Simulation summary

Compound; Symmetry; Case; Theory; Remark; Result
surface dissociation step COOH* + * → CO2* + H* on Hf/N-terminated HfN(100); -; -; r2SCAN+rVV10//rev-vdW-DF2; not checked against measurements; reaction energy for separately adsorbed reactants and products -0.89 eV
all-amorphous Al2O3-on-InGa3Zn2O8 stack; -; "O atom (bonded to 1 H at 0.98 Å, 1 Ga at 1.91 Å and 1 Zn at 2.04 Å; bonded to the added H; 1.6 Å into the amorphous InGa3Zn2O8 from the interface) at Sn on Ga's site with added H (charge 0; 1.1 Å into the amorphous InGa3Zn2O8 from the interface) in a stack"; HSE06 ΔSCF; "atoms' shifts narrowly missed their lab check; one small model of the interface"; O 1s core-level shift (CLS) referenced to the same atom in the defect-free cell 0.89 eV
In2O3 in the amorphous state; -; "O atom (bonded to 4 In; 2.69 Å from the defect) at an O vacancy holding one H (charge +1; as H on metal; the missing O was bonded to 4 In; nearest metals In at 2.1 Å, In at 2.1 Å, In at 2.4 Å, In at 2.5 Å and In at 3.5 Å)"; LAK on r2SCAN geometries; "such values missed their lab check; a learned potential made the glass"; NQCC C_Q for ¹⁷O -1.66 MHz
ferroelectric t-BaTiO3(001) (P4mm) between (001)-oriented platinum plates with no voltage across them; -; single-domain BaO-terminated slab at -3% biaxial misfit strain, 17 cation layers thick, fcc Pt constrained to the slab's in-plane lattice, abrupt contacts; PBEsol on r2SCAN+rVV10 geometries; "the same calculation in r2SCAN+rVV10 missed its lab check; includes any change in the interface's bonding"; switching-induced shift of the electron injection barrier (P away from minus toward the electrode) -0.29 eV
a-InGaO (In:Ga = 1:2); -; "O atom (of a hydroxyl; neighbours Ga at 1.92 Å (which has 4 O), Ga at 2.13 Å (5 O), In at 2.42 Å (6 O); H at 0.991 Å; 0.99 Å from the defect) at interstitial H (charge -1; as a hydroxyl; nearest metals Ga at 2.4 Å, Ga at 2.5 Å, Ga at 2.6 Å, Ga at 2.6 Å and In at 2.8 Å)"; HSE06 ΔSCF on r2SCAN geometries; "a learned potential made the glass; metals trap two of the electrons, and in HSE06 such forms are almost never as stable as charge +1; includes a lasting rearrangement of the glass; without the cell's charged background, about 0.2 eV higher per unit of positive charge"; O 1s core-level binding energy shift relative to the O average in the defect-free film 0.42 eV
As2Se3 in the amorphous state; -; one He atom, in the limiting constriction of one cell, whose centre lies 2.08 Å from the nearest atom of the undistorted network, shortest contact 2.61 Å for He···Se; r2SCAN+rVV10; "not checked against measurements; a learned potential made the glass; a lower path may be missing"; "activation energy of permeability (peak of the lowest-barrier path across the glass, gas-phase reference) 0.51 eV; overall diffusion barrier along the optimal minimum-energy path (MEP) through the glass, referenced to the lowest-energy site 0.48 eV; ΔE_ZPE for the barrier to permeation 0.04 eV"
otherwise H-terminated Si(110); -; band of the bend of SiH bonded to Ge and two Si (2 modes per cell) beside the reacting site before the step SiH3CH3(g) → SiH2CH3* + H* (at two bonded surface atoms (bare Ge and bare Ge)), 1.3 nm² surface cell; r2SCAN+rVV10; -; "intensity-weighted band centre (harmonic) 620 cm⁻¹; harmonic band position after H → D exchange 459 cm⁻¹"
amorphous Al2O3 on β-Ga2O3(-201); -; "O atom (bonded to 3 Al at 1.75 to 1.89 Å; 4.4 Å from the defect's centre; 1.0 Å into the amorphous Al2O3 from the interface) at an O vacancy (charge +2; 1.0 Å into the amorphous Al2O3 from the interface) in a stack"; HSE; "one small model of the interface; the glass has partly ordered"; IAO atomic charge of oxygen in the electronic ground state -0.91 e
ferroelectric lithium tantalate; R3c; Sr_Ta defect; r2SCAN with HSE06 band edges + a polaron self-interaction correction; such peaks were too low in GaN; luminescence band maximum for radiative capture of an electron by the defect with charge -2 2.20 eV
WF6 on α-cristobalite SiO2(101) with 4.9 OCH3/nm²; -; non-dissociative adsorption, θ = 0.61 nm⁻²; r2SCAN+rVV10; -; "net charge of the adsorbed species by Bader partitioning -0.03 e; vacuum energy level shift on adsorption 0.27 eV"
gaseous BMe(NMe2)2; -; name: bis(dimethylamino)(methyl)borane; binary-encounter-Bethe (BEB) theory on G0W0 levels//ωB97X-D3(BJ); this method missed its lab check; total electron-impact ionization cross section at the peak 22.5 Å²
gaseous Sn(tBu)(NMe2); -; name: (tert-butyl)(dimethylamido)tin; G0W0@ωB97X-D3(BJ)//ωB97X-D3(BJ); not checked against measurements; "ionisation energy of occupied level 2, counted from the highest, degenerate levels grouped 8.4 eV; ionisation energy of occupied level 3, counted from the highest, degenerate levels grouped 10.1 eV; ionisation energy of occupied level 4, counted from the highest, degenerate levels grouped 11.6 eV; ionisation energy of occupied level 5, counted from the highest, degenerate levels grouped 12.9 eV; ionisation energy of occupied level 6, counted from the highest, degenerate levels grouped 13.1 eV; ionisation energy of occupied level 7, counted from the highest, degenerate levels grouped 13.6 eV"
gallium nitride; -; Vac_Ga–Sc_Ga complex, charge -2, spin 1/2, about C1 symmetry, nucleus: N with 4 Ga at 1.95 to 1.96 Å, 2.97 Å from the atom with the most spin, the lower in isotropic coupling's size of 2 such; HSE; -; "¹⁴N Fermi contact hyperfine constant 4.76 MHz; nitrogen-14 anisotropic hyperfine parameter (A∥ − a)/2 2.09 MHz; quadrupolar coupling constant C_Q for nitrogen-14 0.05 MHz; atomic spin population (Voronoi partitioning) 0.036 electrons; integrated s spin density inside the atomic PAW sphere 0.002 electrons; integrated p spin density inside the atomic PAW sphere 0.026 electrons"
single interstitial Zn atom in a-La2O3; -; in the 0 charge state, mean over the most stable site of each cell; DD-PBE0 on r2SCAN geometries; "not checked against measurements; a learned potential made the glass; charge or spin leaves the guest in some cells; the glass settled further in some cells"; solution energy relative to an isolated Zn atom 0.16 eV
F on O's site in amorphous In-Zn oxide (In:Zn = 2:1); -; at an O site originally bonded to In at 2.07 Å, In at 2.15 Å, In at 2.23 Å, In at 2.52 Å; DD-PBE0; "a learned potential made the glass; not checked against measurements; one site in one model"; Fermi level, counted upwards from the conduction band minimum, at which the ion takes two electrons and parts into a neutral O vacancy and a distant ion (charge +1) 0.31 eV
bixbyite yttrium oxide; -; Zr_Y–Si_Y complex, charge +1, spin 1/2, on the Y site with 6 O at a mean 2.28 Å and the Y site with 6 O at a mean 2.28 Å, about C1 symmetry, nucleus: O with 1 Zr at 2.14 Å and 3 Y at 2.29 to 2.36 Å, 2.14 Å from the atom with the most spin; HSE; this charge is never the stable one; "¹⁷O Fermi contact term -9.56 MHz; ¹⁷O dipolar hyperfine coupling T (A∥ = a_iso + 2T) -2.61 MHz; nuclear quadrupole coupling constant of ¹⁷O -1.17 MHz; electric field gradient asymmetry parameter 0.27; atomic spin population (Voronoi partitioning) 0.022 electrons; integrated s spin density inside the atomic PAW sphere 0.001 electrons"
six-coordinate site of α-AlF3(01-12); -; reaction Al* + 3 F* + H2O(g) → Al vacancy + AlF2(OH)(g) + HF(g) at a top Al atom (originally bonded to 6 F), 1.92 nm² supercell; RPBE//r2SCAN+rVV10; r2SCAN+rVV10 missed its lab check on which materials etch; energy of the overall reaction per atom removed 3.78 eV
NH2OH + SiH(OH)2(SiH3) → Si(OH)2(ONH2)(SiH3) + H2 (in water); -; 1 M in pure H2O, no dissociation, no explicit solvent waters; ωB97M-V/C-PCM//B3LYP-D4; checked against only a few measurements; reaction free energy at 25 °C -84.3 kJ mol⁻¹
the transition state of the gas-phase silylation CoCl2 + Si2H6 → Co(SiH3)Cl + SiH3Cl; -; quartet path; ωB97X-D3(BJ); -; N_α − N_β on the first reactant fragment 2.75
a-In–Ga–Zn–O with cation ratio In:Ga:Zn = 3:1:1; -; O atom (bonded to 3 Ga at 1.85 to 1.99 Å), defect-free, melt-quenched sample 7; r²SCAN; "such values missed their lab check; a learned potential made the glass"; "NQCC C_Q for ¹⁷O 5.05 MHz; quadrupolar asymmetry parameter η_Q 0.17"
Zn_2 on bare Ge(100)-p(2×2) featuring buckled surface dimers, no passivation; -; lowest-energy structure found, unreacted with the surface; HSE06+D3(BJ)//r2SCAN+rVV10; "the same calculation in r2SCAN+rVV10 missed its lab check; may include a change of the surface itself"; "average adatom–adatom binding energy per atom of the cluster, isolated-adatom reference (positive = attractive) 0.13 eV; adatom detachment energy (one atom, final state an isolated adatom) 0.25 eV; average energy per atom needed to remove all atoms of the cluster from the surface to vacuum as free atoms 1.22 eV"
Ca-doped polar orthorhombic HfO2 (Pca2₁) with Ca on 6.25% of cation sites and charge-compensating vacancies on 3.12% of O sites; -; (001)-oriented film at 0% biaxial strain, single Hf30Ca2O62 special quasirandom structure, lowest unconstrained polarization-switching path found for 32 formula units; GGA-PBEsol; "not checked against measurements; the path passes a structure below both polar states"; polarization switching barrier 28.0 meV per formula unit
RuSi; Pm-3m; Co on Ru's site; r²SCAN; "not checked against measurements; a structure wasn't relaxed in its final electronic state"; dissolution energy of Co with elemental bulk Co and Ru as reference states 1.13 eV
first transition state in the aqueous cleavage of the Si-Si bond of Si(NH2)3-SiH3 (a cluster model of silicon-rich nitride) by F⁻; -; "3 further explicit waters, etchant at 1 mol/L, associative path; at this point: Si-F forms"; B3LYP-D4/C-PCM; -; "distance between the central Si and the leaving Si 2.337 Å; magnitude of the imaginary vibrational frequency 101 cm⁻¹; Si-F distance (forming bond) 2.357 Å; angle θ between the incipient bond and the bond to the leaving group (LG) 72 °"
bare Pt(111) facet; -; "reaction OMe* → O* + CH3* (ligand's decomposition on a metal; following MeOH → OMe* + H), 1.07 nm² supercell"; r2SCAN+rVV10; "not checked against measurements; its electronic state is in doubt"; reaction energy (negative = exothermic) -0.10 eV
clean monoclinic HfO2(001) surface; -; "C atom (in C3H9Si; bonded to 3 H and Si; C-Si 1.86 Å; one of 2 alike) of reacted SiHMe3 (split into C3H9Si (on Hf and O) and H (on Hf)), adsorption density 0.95 nm⁻²"; r2SCAN+rVV10; "the surface is metastable, as it has a lower form; other products may be lower"; "shortest C–H bond 1.09 Å; distance from C to its farthest bonded H neighbor 1.10 Å; height above the topmost non-hydrogen atom of the adsorbate-free surface 2.2 Å"
unpassivated tetragonal W2N(001) slab with the β-Mo2N structure; -; ordered monolayer of the carboxylic acid C19H38O2 (R-COOH → RCOO* + ½ H2, R = octadecyl), 5.46 molecules/nm², 1 per cell; rev-vdW-DF2; -; "number of gauche defects in the chains 0 per cell; mean molecule–substrate bond count 2 per molecule; average distance from the adsorbate's O to the surface W atoms it is bonded to 2.10 Å"
CuAu-I ordered InGaAs2; P-4m2; In on As's site, an ordered alloy, in its lowest form at each charge; r²SCAN; "the spin is unsure; not checked against measurements"; "relaxation volume for q = +2, E_F at the VBM 19.3 Å^3; relaxation volume for q = +2, E_F at the CBM 50.0 Å^3; linear strain dependence of the formation energy under in-plane biaxial tension on (001), defect charge +2, Fermi level pinned at the valence band edge -164 meV/%; strain coefficient of the formation energy (tension positive) for uniaxial loading along [100] of the tetragonal cell with free lateral relaxation, most negative or least positive over orientations, charge +2, Fermi level at E_V -153 meV/%; upper limit over orientations of the formation energy vs. tensile strain slope, [100] uniaxial stress in the tetragonal setting, charge +2, Fermi energy at the valence band edge -8 meV/%"
unfunctionalized TiN(100); -; ordered monolayer of the alkyne C20H38 (R-C≡CH → RCC* + ½ H2, R = octadecyl), 3.2 molecules/nm², 2 per cell; rev-vdW-DF2; "this kind of calculation missed its lab check; such changes were mostly too negative"; change in work function after coating (Δφ) 0.73 eV
Cu; Fm-3m; ordered alloy with In on 1 of 16 Cu sites, neutral Cu15In cell of symmetry Im-3m, in tension along [110], other stresses relaxed; GGA-PBEsol; -; "Cauchy stress at 1% tensile strain 1.27 GPa; Cauchy stress at 2.5% tensile strain 2.75 GPa; Cauchy stress at 5% tensile strain 4.09 GPa; Cauchy stress at 6.2% tensile strain 4.39 GPa; Cauchy stress at 6.8% tensile strain 4.31 GPa; Cauchy stress at 7.5% tensile strain 4.33 GPa"
one P atom on free-standing monolayer h-BN with a vacancy cluster of one N and its three nearest neighbours; -; at its deepest site; RPBE-D3(0) on r2SCAN+rVV10 geometries; bonds of the sheet break open; "M_tot (spin) 1 μ_B; largest opposing on-site moment, absolute value inside the PAW augmentation sphere 0.16 μ_B; max. local moment magnitude (PAW sphere) 0.38 μ_B"
zirconium carbide; Fm-3m; Co diffusion via vacancies, substituting for C, as a complex with a vacant C site; PBEsol on r2SCAN geometries; -; magnetic moment of Co at the transition state 0 μ_B